Computed values

formula  space group  case  functional  remark  result  experimental value
trigonal NaSrCuF$_6$  P312  Ar$_\text{i}^{×}$, 27-site supercell  TASK  -  total spin magnetic moment of the cell 6 μB; maximum local spin moment 1.161 μB  -
monoclinic PdSiS$_2$Se  C2/m  Bi$_\text{Se}$, site fraction 1/6  DFT-LDA  -  total spin magnetic moment of the cell 0.981 μB; maximum local spin moment 0.163 μB  -
monoclinic SnGe$_7$  Pm  Va$_\text{Ge}^{×}$ (site 9 of 14), 32-site supercell  r²SCAN  doubtful: a label or description may not fit the structure that was computed  electronic density of states near the Fermi level (within about 0.4 eV) 0.168 states/eV per atom  -
cubic ZrRuNiIn  F$\bar{4}$3m  vanadium on the zirconium site, site fraction 1/8  HSE  -  electronic density of states near the Fermi level (within about 0.4 eV) 0.567 states/eV per atom  -
monoclinic Pb$_5$SnS$_5$Se  Pm  Se$_\text{S}^{×}$ (site 5 of 5), pure-element reservoirs, 24-atom supercell  GGA-PBEsol  -  E$_f$ 0.07 eV  -
tetragonal IrPt$_2$Ni$_3$Al$_6$  P4mm  -  rev-vdW-DF2  -  electronic density of states near the Fermi level (within about 0.4 eV) 0.388 states/eV per atom  -
stannite-type Cu$_2$HgSiTe$_4$  -  Se$_\text{Te}$, site fraction 1/16  HSE  -  computed largest eigenvalue gap in the neighborhood of the Fermi level 0.784 eV; computed electronic gap between occupied and empty levels 0.784 eV  -
RhNi3  I4/mmm  -  optB86b-vdW  doubtful: it includes the strain energy of another functional's geometry  ΔE$_f$ 0.03 eV atom⁻¹  -
rhombohedral Ru$_3$Co$_5$Si$_8$  R3  Pt$_\text{Co}$ (next to 7 Si), site fraction 1/10  DFT-LDA  -  total spin magnetic moment of the cell 0.004 μB; maximum local spin moment 0.002 μB  -
orthorhombic La$_2$InGe (0 1 0)  Amm2  6.9 Å thick film  HSEsol  doubtful: the cell's symmetry or starting geometry may have kept it from a lower structure  E$_{vac}$ − E$_F$ 3.27 eV  -
3R-CuAlO$_2$  -  Ir$_\text{Cu}$, site fraction 1/16  r²SCAN  doubtful  maximum local spin moment 0.940 μB  -
orthorhombic SrCa$_3$Ge$_2$  Pmc2$_1$  -  PET-OMat-S+D3(BJ) (machine-learned potential)  -  ΔE$_f$ -0.66 eV atom⁻¹  -
VCr5Mo  P21/m  -  GGA-PBEsol  -  electronic density of states near the Fermi level (within about 0.4 eV) 0.659 states/eV per atom; energy relative to the composition-weighted average of VMo$_6$ and VCr$_6$ in their R$\bar{3}$m forms 38.99 meV/atom  -
tetragonal MgTi$_2$Mo (1 1 0)  P4/mmm  4.5 Å thick film  r2SCAN+rVV10  doubtful: it includes the strain energy of another functional's geometry  surface energy γ 1.96 J/m2  -
h-BaTiO$_3$  -  Na$_\text{Ba}$ (site 1 of 2), site fraction 1/6  HISS  doubtful  computed largest eigenvalue gap in the neighborhood of the Fermi level 2.814 eV  undoped BaTiO3 (perovskite, P4mm): band gap = 3.3 eV (approximate)
HPbOI  Pnma  (010) surface, 10.4 Å film  GGA-PBEsol  -  CBM depth below vacuum 2.61 eV  -
tetragonal VO$_2$  I4/m  -  SOGGA  -  magnetic moment 0.33 μ_B/atom  -
tetragonal MnCo$_2$Al$_3$  P4/mmm  -  GGA-PBEsol  without LO-TO splitting  maximum zone-center phonon frequency (no LO-TO splitting) 411 cm⁻¹  -
Ba2CN2Br2  C2/m  Te substituting for Br, 1 in 8  TM  -  total spin magnetic moment of the cell 1 μB; maximum local spin moment 0.394 μB  -
tetragonal MgTi$_2$Nb  P4/mmm  -  r²SCAN  -  a 3.312 Å; c-axis lattice parameter 6.779 Å; density 4.755 g/cm3; nearest-neighbor distance averaged over all atoms 2.833 Å; shortest interatomic distance 2.769 Å  -
monoclinic Hf$_6$C$_3$N$_2$O (1 0 0)  C2/m  13.7 Å thick film  GGA-PBEsol  -  E$_{vac}$ − E$_F$ 2.68 eV  -
MgSc2Zn  P4/mmm  neutral Zn-on-Sc antisite, 32-atom cell  r²SCAN  -  electronic density of states near the Fermi level (within about 0.4 eV) 0.832 states/eV per atom  -
hexagonal Sc$_2$AsTe  P6$_3$/mmc  -  r²SCAN  -  electronic density of states near the Fermi level (within about 0.4 eV) 0.465 states/eV per atom  -
monoclinic NiMo$_3$Al$_2$B$_4$  Cm  -  vdW-DF  doubtful: it includes the strain energy of another functional's geometry  energy relative to the composition-weighted average of Ni$_2$AlB$_2$ and Mo$_2$AlB$_2$ in their Cmmm forms 51.98 meV/atom  -